AlGa₃P₄ (P4̄3m), beryllium-for-gallium substitution, chemically ordered alloy by DD-RSH-CAM -> closest beryllium–phosphorus distance, charge state -1 2.21 Å, displacement of Be from the lattice site in charge state -1 0.00 Å